When VSn2S6 in P-3m1 (+1.5% uniaxial strain along [0001]) is calculated with r2SCAN+rVV10, the net magnetic moment is 0.11 μB/atom.